* Ca₂LaSe₃ in P-3m1, #164, Br substituting for Se (next to 3 Ca and 3 La), 1 out of 12: mBEEF (remark: doubtful: it includes the strain energy of another functional's geometry) substitution energy 1.23 eV